Calculated properties

Q: What does r²SCAN+rVV10 give for the reaction BCl3(g) → BCl2* + Cl* (dissociative adsorption) at two neighbouring top atoms (bare Si and bare Si) on otherwise H-passivated Si(111) surface (1.15 nm² cell)?
A: The formed B-Si bond length in the final state (FS) is 2.02 Å and the formed Cl-Si bond length in the final state (FS) is 2.09 Å.

Task: estimate the r²SCAN+rVV10 result for the reaction B(CH3)3(g) → B(CH3)2* + CH3* (dissociative adsorption) at two neighbouring top atoms (bare Si and bare Si) on otherwise H-covered 4H-SiC(0001) (0.98 nm² cell).
Answer: formed B-Si bond length in the final state (FS) 2.10 Å and formed C-Si bond length in the final state (FS) 1.88 Å

Task: estimate the r²SCAN+rVV10 result for the reaction BH3(g) → BH2* + H* (dissociative adsorption) at the two atoms of one dimer (bare Si and bare Si) on clean Si(001)-2x1, one Sb in the nearest non-bonded like site of the top layer (2.36 nm² cell).
Answer: formed B-Si bond length in the final state (FS) 1.94 Å and formed H-Si bond length in the final state (FS) 1.50 Å